First-principles data

We ran MS2 on Pt9Fe2Mn (P4/mmm) and found that its D(E) averaged from about 0.4 eV below to about 0.4 eV above E_F is 0.787 states/eV per atom, its spin polarisation of the electronic states near the Fermi level is -8.59 % and its max. atomic spin moment m_s is 3.999 μ_B.

When SnIn2HgMg2 (Pm) is calculated with r2SCAN, the D(E) averaged from about 0.4 eV below to about 0.4 eV above E_F is 0.368 states/eV per atom.

When Fe3Mn3HfSiGe5 (P2) (+1.6% biaxial strain in the (100) plane) is calculated with r2SCAN, the D(E) averaged from about 0.4 eV below to about 0.4 eV above E_F is 0.485 states/eV per atom, the spin polarisation of the electronic states near the Fermi level is 5.82 % and the max. atomic spin moment m_s is 2.825 μ_B.

When Mo3ReS8 (Pmm2) (-2% biaxial strain in the (010) plane) is calculated with r2SCAN+D3(BJ), the D(E) averaged from about 0.4 eV below to about 0.4 eV above E_F is 0.223 states/eV per atom, the ΔE vs. the undeformed cell is 11.18 meV per atom and the mean in-plane stress σ_∥ (positive = tensile) is -5.087 GPa.

When ZnNi2La (P6_3/mmc) is calculated with PBE, the D(E) averaged from about 0.4 eV below to about 0.4 eV above E_F is 0.619 states/eV per atom.

We ran r2SCAN on TaTi2ZrSi8 (C222) and found that its D(E) averaged from about 0.4 eV below to about 0.4 eV above E_F is 0.266 states/eV per atom.

We ran PW91 on Ge2SiC (Pmm2) (at 2.5 GPa) and found that its D(E) averaged from about 0.4 eV below to about 0.4 eV above E_F is 0.136 states/eV per atom.

When BiLa4Sb (Cmcm) is calculated with AM05, the D(E) averaged from about 0.4 eV below to about 0.4 eV above E_F is 1.186 states/eV per atom.

We ran PBE on Zr3NbTi4Si8 (Pmm2) (-1.6% biaxial strain in the (001) plane) and found that its D(E) averaged from about 0.4 eV below to about 0.4 eV above E_F is 0.581 states/eV per atom, its ΔE vs. the undeformed cell is 6.131 meV per atom and its mean in-plane stress σ_∥ (positive = tensile) is -3.720 GPa.

When Os2B3C (Pmn21) is calculated with r2SCAN+rVV10, the D(E) averaged from about 0.4 eV below to about 0.4 eV above E_F is 0.352 states/eV per atom.

When MoWRe2Te8 (Pm) is calculated with PBE+D3(BJ), the D(E) averaged from about 0.4 eV below to about 0.4 eV above E_F is 0.400 states/eV per atom.

We ran PBEsol on V2NbTa5C8 (P2/m) (+1.5% uniaxial strain along [100]) and found that its D(E) averaged from about 0.4 eV below to about 0.4 eV above E_F is 0.393 states/eV per atom.

When SnIn5Li6 (P3m1) is calculated with PBEsol, the D(E) averaged from about 0.4 eV below to about 0.4 eV above E_F is 0.331 states/eV per atom.

When VSi5C6 (P3m1) is calculated with RPBE, the D(E) averaged from about 0.4 eV below to about 0.4 eV above E_F is 0.163 states/eV per atom, the spin polarisation of the electronic states near the Fermi level is 38.95 % and the max. atomic spin moment m_s is 0.721 μ_B.

We ran PBE on GaInTeSe (P2/m) (at 3 GPa) and found that its D(E) averaged from about 0.4 eV below to about 0.4 eV above E_F is 0.378 states/eV per atom.

When MoW2NbSe8 (P-6m2) (-4.5% biaxial strain in the (0001) plane) is calculated with LDA, the D(E) averaged from about 0.4 eV below to about 0.4 eV above E_F is 0.270 states/eV per atom.

We ran PBE on NbTi3O8 (P2/m) (+2% biaxial strain in the (010) plane, other dimensions held) (remark: doubtful) and found that its D(E) averaged from about 0.4 eV below to about 0.4 eV above E_F is 0.354 states/eV per atom.

We ran LDA on GeSi3C3Sn (P3m1) (-1% biaxial strain in the (0001) plane) and found that its D(E) averaged from about 0.4 eV below to about 0.4 eV above E_F is 0.179 states/eV per atom.

When W2Mo2Se3Te5 (Pm) (+0.5% uniaxial strain along [010]) is calculated with PBE+D3(BJ), the D(E) averaged from about 0.4 eV below to about 0.4 eV above E_F is 0.335 states/eV per atom, the ΔE vs. the undeformed cell is 0.132 meV per atom and the uniaxial stress σ (positive in tension) is 0.472 GPa.

When HfVTi2O8 (Cmmm) is calculated with r2SCAN+rVV10 (remark: doubtful), the D(E) averaged from about 0.4 eV below to about 0.4 eV above E_F is 0.229 states/eV per atom and the spin polarisation of the electronic states near the Fermi level is 99.65 %.

When WMoN2 (Imm2) (+2.4% uniaxial strain along [010]) is calculated with SCAN, the D(E) averaged from about 0.4 eV below to about 0.4 eV above E_F is 0.522 states/eV per atom, the ΔE vs. the undeformed cell is 9.674 meV per atom and the uniaxial stress σ (positive in tension) is 12.75 GPa.

When NbAlC2 (P3m1) (on the lattice of AlVC2) is calculated with PBEsol, the D(E) averaged from about 0.4 eV below to about 0.4 eV above E_F is 0.194 states/eV per atom.

We ran LDA on PdPtSi2 (Pmc2_1) and found that its D(E) averaged from about 0.4 eV below to about 0.4 eV above E_F is 0.261 states/eV per atom.

We ran r2SCAN on Bi2TiLa3O9 (Cmmm) and found that its D(E) averaged from about 0.4 eV below to about 0.4 eV above E_F is 0.510 states/eV per atom.

We ran PBEsol on AlRu3HfN3 (P-6m2) and found that its D(E) averaged from about 0.4 eV below to about 0.4 eV above E_F is 0.435 states/eV per atom.

When Sn3C2Ge (Cm) is calculated with vdW-DF-cx, the D(E) averaged from about 0.4 eV below to about 0.4 eV above E_F is 0.150 states/eV per atom.

When NbTaN2 (P-6) (on the lattice of TaVN2) is calculated with PBEsol, the D(E) averaged from about 0.4 eV below to about 0.4 eV above E_F is 0.119 states/eV per atom.

We ran LDA on Co12W2TaTi (Amm2) (+1.5% biaxial strain in the (001) plane, other dimensions held) and found that its D(E) averaged from about 0.4 eV below to about 0.4 eV above E_F is 1.018 states/eV per atom.

When Nb3TiO8 (Immm) (-1% biaxial strain in the (001) plane) is calculated with PBEsol, the D(E) averaged from about 0.4 eV below to about 0.4 eV above E_F is 0.501 states/eV per atom, the ΔE vs. the undeformed cell is 4.246 meV per atom and the mean in-plane stress σ_∥ (positive = tensile) is -5.731 GPa.

When MoW3GeSi7 (Amm2) is calculated with revTPSS, the D(E) averaged from about 0.4 eV below to about 0.4 eV above E_F is 0.131 states/eV per atom.

When Sc5ZrN6 (C2/m) (on the lattice of ZrTi5N6) is calculated with LDA (VWN) (remark: doubtful), the D(E) averaged from about 0.4 eV below to about 0.4 eV above E_F is 0.110 states/eV per atom.

We ran PBE on CoFe3Li4O8 (R-3m) (-1% uniaxial strain along [0001]) and found that its D(E) averaged from about 0.4 eV below to about 0.4 eV above E_F is 0.554 states/eV per atom, its spin polarisation of the electronic states near the Fermi level is 0.61 % and its max. atomic spin moment m_s is 3.698 μ_B.